formula	space group	method	formation energy from the elements [eV atom⁻¹]
orthorhombic HoMnGe	Pnma, #62	DFT-r2SCAN	-0.71
trigonal Ca$_3$N	P$\bar{3}$m1, #164	r2SCAN+rVV10	-0.66
Ca2Pd4In3	C2/m	DFT-r2SCAN	-0.67
monoclinic Ca$_2$Cu$_7$Al$_3$	P2/m, #10	DFT-r2SCAN	-0.26